Within r2SCAN+rVV10, a free-standing (001) slab of antipolar orthorhombic (Pbca) ZrO₂ with 6 cation layers (indexed on a 10.1 × 5.3 × 5.1 Å cell, bare, doped with 1 Al for Zr and 1 interstitial H per 53 Å² cell, dopants in the middle layers) (remark: not checked against measurements; includes a lasting rearrangement of the host) is found to have a mean change on doping in the bond vectors of cation layer 1, counted from the surface, mean of both faces of 0.18 Å, a mean change on doping in the bond vectors of cation layer 2, counted from the surface, mean of both faces of 0.24 Å and a mean change on doping in the bond vectors of cation layer 3, counted from the surface, mean of both faces of 0.23 Å.
a free-standing (10-10) film of 6 cation layers cut from wurtzite (P63mc) AlN (3×2 cell, bare, doped with 1 La for Al per 92 Å² cell, dopants in the middle layers) was studied in r2SCAN+rVV10 (remark: not checked against measurements), where its mean change on doping in the bond vectors of cation layer 1, counted from the surface, mean of both faces equals 0.03 Å, its mean change on doping in the bond vectors of cation layer 2, counted from the surface, mean of both faces equals 0.04 Å and its mean change on doping in the bond vectors of cation layer 3, counted from the surface, mean of both faces equals 0.09 Å.
Within r2SCAN+rVV10, a free-standing (001) slab of antipolar orthorhombic (Pbca) ZrO₂ with 6 cation layers (indexed on a 10.1 × 5.3 × 5.1 Å cell, bare, doped with 1 Si for Zr per 53 Å² cell, dopants in the second cation layer) (remark: not checked against measurements) is found to have a mean change on doping in the bond vectors of cation layer 1, counted from the face near the dopants of 0.57 Å, a mean change on doping in the bond vectors of cation layer 2, counted from the face near the dopants of 0.46 Å, a mean change on doping in the bond vectors of cation layer 3, counted from the face near the dopants of 0.09 Å, a mean change on doping in the bond vectors of cation layer 4, counted from the face near the dopants of 0.02 Å, a mean change on doping in the bond vectors of cation layer 5, counted from the face near the dopants of 0.01 Å and a mean change on doping in the bond vectors of cation layer 6, counted from the face near the dopants of 0.00 Å.
Within r2SCAN+rVV10, free-standing α-Al₂O₃ in the corundum structure (R3̄c, (0001) slab, thickness = 7 cation layers) (indexed on a 4.8 × 4.8 × 13.0 Å cell, 2×2 cell, bare, doped with 2 Ca for Al and 1 O vacancy per 78 Å² cell, dopants in the outermost cation layer) (remark: not checked against measurements) is found to have a mean change on doping in the bond vectors of cation layer 1, counted from the face near the dopants of 1.22 Å, a mean change on doping in the bond vectors of cation layer 2, counted from the face near the dopants of 0.63 Å, a mean change on doping in the bond vectors of cation layer 3, counted from the face near the dopants of 0.10 Å, a mean change on doping in the bond vectors of cation layer 4, counted from the face near the dopants of 0.03 Å, a mean change on doping in the bond vectors of cation layer 5, counted from the face near the dopants of 0.01 Å and a mean change on doping in the bond vectors of cation layer 6, counted from the face near the dopants of 0.00 Å.